Simulation summary

Tl₂ReCl₂Br₄(110) (C2/m, no. 12), 11.5 Å slab
functional: HSE06
remark: not the ground state
net moment: 0.33 μB per atom

Rb₂VCl₃F(100) (Immm, no. 71), 4.2 Å slab
functional: HISS
remark: not the ground state
net moment: 0.43 μB per atom